With DFT-r2SCAN, we obtain for amorphous Hf58Ba29Ta13 oxide (remark: a learned potential made the glass) an ε(0) of 16.1.

Calculations on amorphous Si oxynitride with 69% N with r²SCAN with HSE06's shift (remark: a learned potential made the glass) yield a calculated band gap energy by the Tauc method of 4.95 eV and a refractive index (633 nm) of 1.865.

Calculations on SnSbTe glass (atomic ratio Sn:Sb:Te = 5:20:75) with r²SCAN+rVV10 (remark: a learned potential made the glass) yield a mass density of 5.877 g/cm^3, a Young modulus of 21.9 GPa, a CN_avg of 2.61, a mean bond length of 2.902 Å and a formation energy of 0.0237 eV per atom.

With DFT-r2SCAN, we obtain for Zr–Ti–O glass (29.3 at.% Zr, 4 at.% Ti and 66.7 at.% O) (remark: a learned potential made the glass) an ε(0) of 24.3.

Calculations on amorphous La64Si20Hf16 oxynitride with 31% N with DFT-r2SCAN (remark: a learned potential made the glass) yield an ε(0) of 23.5.

With r²SCAN with HSE06's shift, we obtain for amorphous La29Pb14Te57 oxide (remark: a learned potential made the glass) a calculated band gap energy by the Tauc method of 3.65 eV and a refractive index (633 nm) of 2.106.

With r²SCAN+rVV10, we obtain for Ti–Nb–O glass (25.8 at.% Ti, 6.5 at.% Nb and 67.7 at.% O) (remark: a learned potential made the glass) a mass density of 4.109 g/cm^3, a Young modulus of 111 GPa, an average coordination number of the cations of 5.65, a mean bond length of 1.951 Å and a formation energy of -3.19 eV per atom.

Calculations on amorphous Ge47Si20S26Te7 with r²SCAN+rVV10 (remark: a learned potential made the glass) yield a mass density of 3.919 g/cm^3, a Young modulus of 55.8 GPa, a CN_avg of 3.34, a mean bond length of 2.400 Å and a formation energy of -0.0693 eV per atom.

With r²SCAN+rVV10, we obtain for In–Si–W–Mg–O glass (25.7 at.% In, 6 at.% Si, 3.4 at.% W, 2.2 at.% Mg and 62.8 at.% O) (remark: a learned potential made the glass) a mass density of 6.097 g/cm^3, a Young modulus of 96.3 GPa, an average coordination number of the cations of 5.34, a mean bond length of 2.063 Å and a formation energy of -2.10 eV per atom.

Calculations on amorphous Hf51Al23Sc18Zr8 oxynitride with 43% N with r²SCAN with HSE06's shift (remark: a learned potential made the glass) yield a calculated band gap energy by the Tauc method of 3.48 eV and a refractive index (633 nm) of 2.345.

Calculations on Sn–In–Ga–O glass (25.2 at.% Sn, 8 at.% In, 1.7 at.% Ga and 65 at.% O) with r²SCAN+rVV10 (remark: a learned potential made the glass) yield a mass density of 6.548 g/cm^3, a Young modulus of 124 GPa, an average coordination number of the cations of 5.72, a mean bond length of 2.076 Å and a formation energy of -1.77 eV per atom.

With r²SCAN+rVV10, we obtain for Ti–Ta–La–Ba–O glass (12.3 at.% Ti, 10.9 at.% Ta, 6.1 at.% La, 4.8 at.% Ba and 65.9 at.% O) (remark: a learned potential made the glass) a mass density of 6.020 g/cm^3, a Young modulus of 87.1 GPa, an average coordination number of the cations of 6.32, a mean bond length of 2.241 Å and a formation energy of -3.36 eV per atom.

With r²SCAN with HSE06's shift, we obtain for GeAsTeSe glass (atomic ratio Ge:As:Te:Se = 34:10:28:28) (remark: a learned potential made the glass; this method failed a lab check: Tauc gap, between like materials) a calculated band gap energy by the Tauc method of 0.792 eV.

With r²SCAN with HSE06's shift, we obtain for Al–Mg–Si–O glass (27.9 at.% Al, 9 at.% Mg, 4.1 at.% Si and 59 at.% O) (remark: a learned potential made the glass) a calculated band gap energy by the Tauc method of 5.36 eV and a refractive index (633 nm) of 1.655.

Calculations on amorphous Al55La45 oxynitride with 23% N with r²SCAN+rVV10 (remark: a learned potential made the glass) yield a mass density of 4.893 g/cm^3, a Young modulus of 104 GPa, an average coordination number of the cations of 5.23, a mean bond length of 2.213 Å and a formation energy of -2.96 eV per atom.

With r²SCAN with HSE06's shift, we obtain for Si–Sr–K–P–O glass (22.4 at.% Si, 11.4 at.% Sr, 2.3 at.% K, 1.9 at.% P and 62 at.% O) (remark: a learned potential made the glass) a calculated band gap energy by the Tauc method of 6.13 eV and a refractive index (633 nm) of 1.562.